First-principles data

Crystal	Symmetry	Theory	Mean Bader charge on magnesium atoms [e]	Mean Bader charge on zirconium atoms [e]	Mean Bader charge on zinc atoms [e]
hexagonal Mg₁₄ZrZn	P-6m2	r2SCAN	0.59	-5.79	-2.25